Simulation summary

Calculations on Ga(010) on TaN-ended TaN(11−21) (ε-TaN structure) with r2SCAN+rVV10 yield a separation work of 2.33 J/m^2, an adhesion work (no more than twice the surface energy of the metal) of 2.33 J/m^2 and an interface spacing of 1.85 Å.
Calculations on the tetragonal CdAs2(100)/hexagonal BaAgSb(0001) interface with r2SCAN+rVV10 yield an ideal work of separation (W_sep) of 1.46 J/m^2, a d_min (film–substrate) of 2.81 Å and an interfacial dipole of 2.33 eV.
Calculations on Pm-3m YbHg(110) on Fddd Sc2S3(001) with r2SCAN+rVV10 (remark: this method failed a lab check: work of separation) yield an ideal work of separation (W_sep) of 1.66 J/m^2.
Calculations on the α-Al(100)/tetragonal CdSnP2(110) interface with r2SCAN+rVV10 (remark: this method failed a lab check: work of separation) yield an ideal work of separation (W_sep) of 1.18 J/m^2.
With r2SCAN+rVV10, we obtain for YF3(010) covered by Pd(111) (remark: this method failed a lab check: a work of adhesion's change between two substrates) a separation work of 0.500 J/m^2, an adhesion work (no more than twice the surface energy of the metal) of 0.498 J/m^2 and an equilibrium wetting angle θ_eq of 137 degrees.
With r2SCAN+rVV10, we obtain for Ta2O5(111) covered by W(110) (remark: this method failed a lab check: a work of adhesion's change between two substrates) a separation work of 1.81 J/m^2, an adhesion work (no more than twice the surface energy of the metal) of 1.81 J/m^2 and an equilibrium wetting angle θ_eq of 122 degrees.
With r2SCAN+rVV10, we obtain for the hexagonal Hf5Ge3(10-10)/cubic Nb3Sn(100) interface an ideal work of separation (W_sep) of 3.77 J/m^2, a d_min (film–substrate) of 2.51 Å and a contact potential difference Φ(Hf5Ge3) − Φ(Nb3Sn) of 0.174 eV.
With r2SCAN+rVV10, we obtain for the hexagonal Si3N4(11-20)/cubic PbS(110) interface, coincidence cell 3 an ideal work of separation (W_sep) of 1.39 J/m^2, a d_min (film–substrate) of 1.77 Å and an interfacial dipole of 2.20 eV.